ordered Mg₀.₂₅Zn₀.₇₅Se₀.₅Te₀.₅ (Pmm2) by r2SCANh -> computed smallest direct gap 2.293 eV
Cu₂MnSnS₄ (copper manganese tin sulfide) (Fmm2) by PBEsol -> bulk modulus 76 GPa
La₂Rh₄NiAs₃ (P-4m2) by LDA -> density of states within about 0.2 eV of the Fermi level 0.849 states/eV per atom
Ca₃SnF₂ (Cmcm) by PBEsol -> volume 22.4 Å³ per atom
Ca₃W₂O₇ (I4/mmm) by PBEsol -> bulk modulus 180 GPa
Co₄Ni (Immm), +1% biaxial strain in the (100) plane by PET-OMat-S (machine-learned potential) -> volume 11.0 Å³ per atom
V₂FeCo₃ (C2), +4.5% biaxial strain in the (001) plane, other dimensions held by r2SCAN (remark: doubtful) -> net moment 0.89 μB per atom
IrTeBr (R3m) by LDA -> mean electron mass 0.56 electron masses